Calculated properties

1. Mg7Al (I4/mmm), neutral Mg interstitial, 40-atom cell, Al-rich: DFT (PBEsol) (remark: doubtful) formation energy 1.64 eV
2. trigonal LaSrNaBr$_{6}$ (P3), neutral H interstitial defect, vs. pure elements, 27 atoms/cell: PET-OMat-S (machine-learned potential) formation energy 2.22 eV
3. monoclinic AlGa$_{2}$In$_{4}$P$_{7}$ (Cm), neutral Ga vacancy (site 1 of 2), vs. pure elements, 42 atoms/cell: r2SCAN+rVV10 formation energy 4.98 eV
4. monoclinic Mo$_{8}$W$_{2}$Nb (C2/m), neutral W vacancy, vs. pure elements, 33 atoms/cell: DFT (PBEsol) formation energy 3.50 eV